* orthorhombic Nb1 Ni1 Pd1 [Cmcm]: r2SCAN states at the Fermi level 0.55 per eV per atom
* Zr4RhPt [I422]: r2SCAN plasma frequency 3.02 eV, rms Fermi velocity 2.40 ×10⁵ m/s, resistivity times mean free path 14.2 ×10⁻¹⁶ Ω m², lowest plasma frequency 2.99 eV, highest plasma frequency 3.04 eV, resistivity times mean free path along best axis 13.4 ×10⁻¹⁶ Ω m²
* orthorhombic Ag5 Al4 Ba2 Ga1 [Amm2]: r2SCAN colour CIELAB (L*) 80, colour CIELAB (a*) 0.00, colour CIELAB (b*) 0.00, colour CIELAB (C*) 0.00
* orthorhombic Ba3 Ga1 Ge2 In1 [Imm2]: r2SCAN electrons per atom (filled shells, Ba 5p) 6.0, band centre from the Fermi level (filled shells, Ba 5p) -14.01 eV, electrons per atom (filled shells, In 5s) 1.2, band centre from the Fermi level (filled shells, In 5s) -5.77 eV, electrons per atom (filled shells, In 5p) 2.5, band centre from the Fermi level (filled shells, In 5p) -2.56 eV